DFT results

1. YCa3S4 (space group Cmmm): DFT-r2SCAN mean Bader charge (Ca) 1.47 e, mean Bader charge (Y) 1.88 e, mean Bader charge (S) -1.57 e
2. InYO3 (space group P63cm): DFT-r2SCAN hole mass (in the ab plane) 3.8 m_e, hole mass (along c) 1.5 m_e
3. NaGeAsO5 (space group C2/c): r2SCAN + SOC valence spin splitting 0.00 meV, valence spin splitting coefficient α 0.00 eV Å, conduction spin splitting 0.00 meV, conduction spin splitting coefficient α 0.00 eV Å
4. Sn2In3Mg2 (space group P-1): DFT-r2SCAN interband ε2 (3 eV) 6.6, interband ε2 (5 eV) 1.3
5. Pd4MgY2Ge3 (space group P-4m2): DFT-r2SCAN electrons per atom (filled shells, Y 4d) 2.0, band centre from the Fermi level (filled shells, Y 4d) -2.34 eV, electrons per atom (filled shells, Pd 4d) 9.3, band centre from the Fermi level (filled shells, Pd 4d) -3.65 eV, electrons per atom (filled shells, Ge 4s) 1.4, band centre from the Fermi level (filled shells, Ge 4s) -9.11 eV
6. C17H14O3S (space group P-1): r2SCAN+rVV10 hole mass (at 19° from [11−1]) 2.3 m_e, hole mass (at 6° from [1−10]) 3.6 m_e, hole mass (at 3° from [111]) 8.7 m_e
7. MnTeS (space group F-43m): DFT-r2SCAN distance to the next valence band of its spin 0.00 eV
8. C10H18BaN2O18 (space group C2/m): r2SCAN+rVV10 energy above hull 79 meV/atom, cohesive energy 4.76 eV/atom, density 2.24 g/cm³